Formula	System	Method	Remark	Bader net atomic charge of the reacting Cu at the saddle point [e]	Bader net atomic charge of the reacting C at the saddle point [e]	Bader net atomic charge of the reacting H at the saddle point [e]
bare Cu(111) surface	reaction HfCp(NMe2)3 → C11H22HfN3* + H* (by C-H scission; HfCp(NMe2)3 = (cyclopentadienyl)tris(dimethylamido)hafnium) at a full inhibitor layer of diethyl sulfide (bound by Et2S → C4H9S* + ½ H2; 2.7 per nm²), 1.48 nm² surface unit cell	r²SCAN+rVV10	an unconfirmed saddle	0.05	0.56	-0.26